Computed values

a-SiCN:H (39 at.% H, Si36N22C28H54), reaction Si-C + NH3 → Si-NH2 + H-C of one molecule with one Si-C bond, single representative site, Si-C length 1.9 Å, attacked Si coordination 1 N + 3 C, leaving C coordination 1 H + 3 Si, angles at C of 104, 110 and 121 deg to the bond, intact molecule beside it; r2SCAN+rVV10 (remark: the glass is a bond-switching model); net charge on the attacked Si by Bader partitioning 2.83 e; QTAIM charge of the leaving C atom -2.04 e; q_Bader(N of the molecule) -1.33 e; atoms-in-molecules (AIM) net charge of the transferred hydrogen 0.42 e
Ru (0001), bare, (cyclopentadienyl)tris(dimethylamido)hafnium adsorbed on a full inhibitor layer of butylphosphonic acid (bound by BuPO3H2 → PC4H10O3* + ½ H2; 5.7 per nm²), 1.57 nm² supercell; r2SCAN+rVV10 (remark: not checked against measurements; the reference layer relaxed to a lower form); molecular E_ads, negative for exothermic adsorption -0.64 eV
MgCl2(10-14), reaction Mg* + 2 Cl* + CH3OH(g) → Mg vacancy + MgCl(OCH3)(g) + HCl(g) at a top Mg atom (originally bonded to 5 Cl), 1.56 nm² cell; HSE06-D3(BJ)//r2SCAN+rVV10 (remark: r2SCAN+rVV10 missed its lab check on which materials etch); ΔE_overall per atom removed 4.37 eV
CCCC* dissociation to 2 C2* on the Si termination of CoSi2(111); rev-vdW-DF2 (remark: this method missed its lab check; the surface itself rearranges); forward barrier Ea,fwd, referenced to the adsorbed reactant 0.71 eV